Calculated properties

GGA-PBEsol predicts that H_i at the tetragonal MoSi2(110)/N-terminated WC-type TaN(0001) coincidence-lattice interface (one solute atom per 0.71 nm², matched at 4:9 surface cells, rotated by 0.1°, TaN strained by 2.8% and 2.5%) (remark: the same calculation in r2SCAN missed its lab check; an idealized interface, with no sites tried inside the TaN; the fracture surfaces are metastable) has a change in ideal work of separation per segregant atom, Rice-Wang thermodynamic model, segregant on the MoSi2 fracture surface (negative if embrittling) of 0.12 eV.
harmonic transition-state theory on rev-vdW-DF2 predicts that the reaction Ta(HCl)(NH2)* → Ta(NH2)* + HCl* on N-terminated ε-TaN(10-11) (remark: this method missed its lab check on barriers; freeing the products takes more than this barrier; the barrier may be far too high, as the path may not begin at the reactant's lowest pose; a reactant or product has no intact minimum; further bonds break past the saddle) has a log10(k_f/s⁻¹) at 200 °C of 8.7, a log10(k_f/s⁻¹) at 300 °C of 9.3 and a log10(k_f/s⁻¹) at 400 °C of 9.7.
r²SCAN predicts that an O atom (bonded to 2 In, 1 Ga and 1 Zn; to 2 In and 1 Ga without the defect; 3.02 Å from the defect) at an O vacancy holding one H (charge -1; as H on metal; the missing O was bonded to 2 In and 1 Ga; nearest metals Zn at 1.5 Å, In at 1.9 Å, Zn at 2.1 Å, Zn at 2.6 Å and Ga at 3.0 Å) in a-InGaZnO4 model prepared by cooling at 270 K/ps (remark: such values missed their lab check; a learned potential made the glass; metals trap two of the electrons, and in HSE06 such forms are almost never as stable as charge +1; includes a lasting rearrangement of the glass) has a NQCC C_Q for ¹⁷O of -1.72 MHz and an EFG asymmetry parameter η of 0.72.
HISS gives V_OH defect (one H inside an O vacancy) in a-In-Sn-Zn-O with In:Sn:Zn = 3:1:2 (mean over sites) (remark: a learned potential made the glass; not checked against measurements; leaves out levels buried in the valence band, so may be too shallow; some of its traps are shallow in r2SCAN, and may ionise in a larger cell) a filled KS defect level vs. CBM, q = -1 of -0.96 eV.
RPBE ΔSCF on r2SCAN+rVV10 geometries gives a Ti atom (bonded to 4 Cl, and to 4 Al of the surface) of intact adsorbed TiCl4 on bare Al(111) surface (coverage 0.91 per nm²) (remark: its lab check passed, but had no case like this; its calibration, in a metal, may not carry over; less sure for a transition metal in a compound) a Ti 2p3/2 core-level binding energy relative to E_F (calibrated against one experimental peak) of 454.77 eV.
HISS predicts that Mn on Ga's site in β-Ga2O3 (C2/m) (on the Ga site with 6 O neighbours at a mean 2.00 Å, net spin 3 μB at charge +1 and 4 μB at charge 0) (remark: this method missed its lab check) has a donor level (+1/0) above E_v of 2.30 eV and a donor ionization energy (+1/0) of 3.10 eV.
r2SCAN + a Boltzmann-Landauer line model gives a polycrystalline C11b WSi2 interconnect line with a 1 nm nonconducting liner (trench twice as deep as wide, 295 K, diffuse walls, grains as long as the conductor is wide) (remark: not checked against measurements; some of the line model's inputs missed their lab checks; the comparison may favor copper; the grain boundaries' resistance may depend on the cell; the grain boundaries' resistance may not be converged; another form of a grain boundary would change it) a resistance normalised to a Cu line with a 2 nm liner, 10 nm wide trench of 17.4, a resistance normalised to a Cu line with a 2 nm liner, 20 nm wide trench of 20.5 and a resistance normalised to a Cu line with a 2 nm liner, 50 nm wide trench of 17.7.
LDA predicts that t-phase Hf0.5Zr0.5O2 (P42/nmc) with 6.25% La (cation-site basis) and 1.56% compensating O vacancies (O-site basis) (clamped to the polar phase's (111) plane at 0% biaxial strain, in its own lowest orientation, one quasi-random Hf15Zr15La2O63 cell) (remark: not checked against measurements; the tetragonal cell is distorted, and is tetragonal only on average) has a pseudocubic lattice parameter, shortest axis of 5.062 Å, a pseudocubic lattice parameter b_pc, with a_pc ≤ b_pc ≤ c_pc of 5.070 Å and a largest pseudocubic lattice parameter of 5.150 Å.
r2SCAN+rVV10 predicts that SiCl4 adsorbed on chlorinated monoclinic HfO2(-111), with 2.3 terminal Cl and 6.9 bridging Cl per nm² (coverage 0.76 per nm², intact) (remark: not checked against measurements) has an E_slab+ads − E_slab − E_ads,free of -0.36 eV.
r2SCAN+rVV10 predicts that the removal of one surface atom as SiCl2(g) on Si(110), with one H on each top Si atom, after replacing 9.6 H per nm² by Cl (1.25 nm² cell) (remark: not checked against measurements; an upper bound) has an energy cost of removal at the easiest site found, with any ligands abstracted from the surface of 3.38 eV.
r²SCAN predicts that an O atom (neighbours Ga at 1.91 Å (which has 3 O), Zn at 1.94 Å (4 O), Zn at 1.99 Å (4 O), In at 2.31 Å (6 O); 2.91 Å from the defect) at an O vacancy (charge +1; the missing O was bonded to 2 In and 1 Ga; nearest metals Ga at 1.9 Å, In at 2.2 Å, In at 2.3 Å, Zn at 2.9 Å and In at 3.7 Å) in amorphous InGaZnO_x (In/Ga/Zn molar ratio 1/2/1) (remark: a learned potential made the glass; this form is never the stable one in HSE06) has a s-orbital spin population in the atom's PAW sphere of 0.006 electrons and a p-orbital spin population in the atom's PAW sphere of 0.052 electrons.
GGA-PBEsol predicts that an interstitial H atom in zincblende SiGe (an ordered alloy, in the lowest form on its migration path) (remark: not checked against measurements) has a relaxation volume for q = -1, E_F at the VBM of 0.4 Å3 and a relaxation volume (charge state -1, electron reservoir at the CBM) of 3.5 Å3.
RPBE predicts that the asymmetric 105° grain boundary (-1 -7 0)/(0 0 1) in C49 ZrSi2 (remark: not checked against measurements) has a grain boundary energy (γ_gb) of 0.58 J m⁻².
GGA-PBEsol gives the band of the scissor of NH2 bonded to Hf (one mode per cell) at the reacting site after the step O-HfCl3* + NH3 → O-HfCl2(NH2)* + HCl (earlier: HfCl4 binds at O-H and loses Cl as HCl) on OH-terminated α-cristobalite SiO2(101) with 4.9 single Si-OH groups per nm² (1.6 nm² cell) (remark: such values missed their lab check in r2SCAN+rVV10; the product may have lower forms) an ω_harm of 1467 1/cm.
ωB97X-D3(BJ) predicts that the transition state of the gas-phase oxidative addition MoCp2 + SiH4 → MoH(SiH3)Cp2 (triplet path) has a distance between the Si and H atoms of the bond being broken of 1.61 Å, a MBO of the breaking Si–H bond of 0.61, a Mo···Si separation in the nascent bond of 2.69 Å, a Mayer bond order of the developing molybdenum–silicon bond of 0.49, a Mo···H separation in the nascent bond of 1.98 Å and a Mayer bond order of the developing molybdenum–hydrogen bond of 0.32.
ωB97X-D3(BJ) gives gaseous Hf(NCO)2⁺ (doublet, cation of: bis(isocyanato)hafnium) a Hf–N interatomic distance (central atom to ligand) of 1.938 Å and a N–Hf–N angle of 113 deg.